When orthorhombic ordered Mg₇Ga₀.₅Al₀.₅ [Amm2] is calculated with DFT-r2SCAN, the mean Bader basin volume (Mg) is 14.1 Å³, the mean Bader basin volume (Ga) is 46.6 Å³ and the mean Bader basin volume (Al) is 49.7 Å³.